Computed values

| crystal | case | method | remark | energy of the heaped or upright form less the flat-lying form [eV] |
|---|---|---|---|---|
| Ir_5 cluster on monolayer WS2 | unreacted with the surface | GGA-PBEsol | the same calculation in r2SCAN+rVV10 missed its lab check | -1.36 |
| a 6-atom Mn cluster on α-cristobalite SiO2(101) with 4.9 single silanols per nm² | unreacted with the surface | r2SCAN+rVV10 | this method missed its lab check; may include a change of the surface itself; a much lower form may have been missed; rests on an intact structure that is metastable against reacting with the surface; the flat form may be barely stable, or a saddle; its magnetic state differs between methods; the flat form isn't level | -2.60 |
| 4-atom Cu cluster on the bare, p(2×2)-reconstructed Ge(100) surface with buckled dimers | unreacted with the surface | GGA-PBEsol | the same calculation in r2SCAN+rVV10 missed its lab check; may include a change of the surface itself; an atom lies within the surface | -0.05 |
| Ru_5 cluster adsorbed on Rh(111) | unreacted with the surface | GGA-PBEsol | the same calculation in r2SCAN+rVV10 missed its lab check | 0.44 |
| 6-atom W nucleus on W(110) (homoepitaxy) | unreacted with the surface | RPBE | the same calculation in r2SCAN+rVV10 missed its lab check | 1.69 |
| a 4-atom Ta cluster on a free monolayer of MoS2, with one top S in 16 missing | unreacted with the surface | r2SCAN+rVV10 | this method missed its lab check; rests on an intact structure that is metastable against reacting with the surface; the flat form isn't level | 0.89 |
| Sb_5 cluster adsorbed on Ta(110) | unreacted with the surface | GGA-PBEsol | the same calculation in r2SCAN+rVV10 missed its lab check | 4.93 |
| W_6/NH-TiN(111) (full NH layer on the next N sites) | unreacted with the surface | r2SCAN+rVV10 | this method missed its lab check; a larger cell may hold a lower, longer shape; rests on an intact structure that is metastable against reacting with the surface; an idealized termination | -4.89 |